DFT results

* rock-salt MgO, substitutional B impurity at the Mg site paired with a substitutional Ti impurity at the Mg site, charge -1, spin 1, about Cs symmetry, nucleus: Mg with 6 O at 1.96 to 2.14 Å, 6.64 Å from the atom with the most spin: DD-PBE0 on HSE06 geometries (remark: the isotropic part lacks core polarization) ²⁵Mg Fermi contact term a_iso -1.18 MHz, b(²⁵Mg) = (A∥ − a)/2 -0.10 MHz